Simulation summary

DFT-HSE06 gives Cs3Mo5RuSb3Se3 (space group Amm2) a calculated least direct gap of 0.80 eV. r2SCAN+rVV10 gives NaNbSiSb (space group No. 129) a magnetic moment of 0.00 μB per atom. DFT-r2SCAN predicts that Y4Ga2SiSb (space group No. 63) has a volume of 24.9 Å³ per atom. DFT-PBEsol gives a Ni2GaSi(10-1) slab (space group No. 11) (spin-restricted) a surface energy of 1.86 J/m². DFT-r2SCAN gives Sr3LaSc8O16 (space group No. 6) a volume of 12.5 Å³ per atom. DFT-r2SCAN gives CsYIr4Si4 (space group No. 123) a shear modulus of 55 GPa and a Young's modulus of 133 GPa. DFT-r2SCAN gives MgSc2Se4 (magnesium scandium selenide) (space group No. 14) a bulk modulus of 56 GPa. DFT-r2SCAN gives Sr2CuSF3 (space group No. 129) a volume of 16.5 Å³ per atom. DD-RSH-CAM with spin-orbit coupling predicts that CsRbSn2P2 (space group No. 156) has a calculated excess of the least direct gap over the band gap by DD-RSH-CAM of 0.00 eV. DFT-r2SCAN gives a La5Al3Ti3O18(11-20) slab (space group No. 143) a surface energy of 1.42 J/m². DFT-r2SCAN predicts that Ba3IrO6 (space group No. 14) has a magnetic moment of 0.00 μB per atom. DFT-r2SCAN predicts that Mg2TlSn2As5 (space group No. 1) has a magnetic moment of 0.00 μB per atom. DFT-r2SCAN predicts that NaCl-type ThGe has a formation energy of -0.91 eV per atom. DFT-r2SCAN predicts that Y2Si3O3N4 (space group No. 113) has a formation energy of -2.34 eV per atom. DFT-r2SCAN predicts that the (001) surface of Zr3Sb (space group I-4) has a surface energy of 1.50 J/m². DFT-r2SCAN predicts that Ruddlesden-Popper strontium orthostannate (space group No. 139) has a formation energy of -2.64 eV per atom. r2SCAN+rVV10 predicts that a Rb22Zn5As10O(001) slab (space group No. 2) has an ionization energy of 2.05 eV. r2SCAN+U+rVV10 gives Y2CuO4 (space group Cmce) a volume of 12.4 Å³ per atom. DFT-r2SCAN predicts that a Zr12Au4C9Bi6(0001) slab (space group No. 162) has an adsorption energy of F by r2SCAN of 0.81 eV. DFT-r2SCAN predicts that La11Cr4ThN20 (space group Cm) has a density of 7.05 g/cm³, an energy above competing phases of 2 meV/atom, a cohesive energy of 5.84 eV/atom and a states at Fermi level of 0.18 per eV per atom. r2SCAN, against HSE06's band edges predicts that a nitrogen-on-oxygen substitution in gamma-magnesium orthogermanate has a defect's donor level, below the conduction-band bottom of 3.48 eV, a depth of N's deepest level of 2.10 eV and a defect's acceptor level, above the valence-band top of 3.13 eV. DFT-HSE06 predicts that CuZn4AlS6 (space group No. 4) has a formation energy of -0.97 eV per atom. r2SCAN+rVV10 predicts that TlBO2 (thallium metaborate) (space group No. 62) has a magnetic moment of 0.00 μB per atom. r2SCAN+rVV10 predicts that a Pt9Ge2As6(110) slab (space group No. 225) has a surface energy of 1.08 J/m².